Within r2SCAN, the (110) facet of tetragonal Mg₃ZnIn₂ [P4/mmm, no. 123] (t_film = 6.7 Å) is found to have a DOS within ~0.2 eV of EF of 0.361 states/eV per atom.
The (001) facet of monoclinic Ba₂Sr₈Mg [C2/m, no. 12] (t_film = 8.7 Å) was studied in PBEsol, where its DOS within ~0.2 eV of EF equals 1.603 states/eV per atom.
Within optB88-vdW, the (100) facet of monoclinic FePd₆Zn₅ [C2/m, no. 12] (t_film = 6.5 Å) is found to have a DOS within ~0.2 eV of EF of 0.458 states/eV per atom, a spin polarization P close to the Fermi level of -34.39 % and a largest local magnetic moment (spin contribution) of 3.175 μB.
Within r2SCAN, the (101) facet of tetragonal Mg₂Sc₂Ir₄B [I4/mmm, no. 139] (t_film = 18.7 Å) is found to have a DOS within ~0.2 eV of EF of 0.231 states/eV per atom.
The (100) facet of tetragonal BaNiSi [P4/nmm, no. 129] (t_film = 12.0 Å) was studied in optB88-vdW, where its DOS within ~0.2 eV of EF equals 0.763 states/eV per atom.
Within HSE06, a (010)-cut slab of Y₂ScRh₃ (~14 Å thick ({110} of the parent cubic lattice), outermost Rh replaced by Pt) (remark: doubtful) is found to have a DOS within ~0.2 eV of EF of 0.374 states/eV per atom.
The (110) facet of monoclinic Mn₂TiS₄ [C2/m, no. 12] (t_film = 9.4 Å) was studied in HSE03, where its DOS within ~0.2 eV of EF equals 0.231 states/eV per atom, its spin polarization P close to the Fermi level equals 92.37 % and its largest local magnetic moment (spin contribution) equals 4.093 μB.
The (100) surface of Au2Cu2SnSb [I4mm] (8.3 Å film) was studied in r2SCAN (remark: doubtful), where its DOS within ~0.2 eV of EF equals 0.338 states/eV per atom.
TaRuCu2 [I4/mmm] was studied in HSE06, where its DOS within ~0.2 eV of EF equals 0.312 states/eV per atom and its average band velocity magnitude at EF equals 5.722 10⁵ m/s.
Within PBEsol, the (100) facet of tetragonal MnFeSn₄ [I422, no. 97] (t_film = 12.9 Å) is found to have a DOS within ~0.2 eV of EF of 0.700 states/eV per atom, a spin polarization P close to the Fermi level of -41.45 % and a largest local magnetic moment (spin contribution) of 3.201 μB.
The (010) facet of monoclinic La₂Ni₂Ga [C2/c, no. 15] (t_film = 11.0 Å) was studied in HSE12, where its DOS within ~0.2 eV of EF equals 0.535 states/eV per atom.
Within r2SCAN, the (101̄0) facet of rhombohedral BaPdGe₂ [R3̄m, no. 166] (t_film = 12.4 Å) is found to have a DOS within ~0.2 eV of EF of 0.289 states/eV per atom.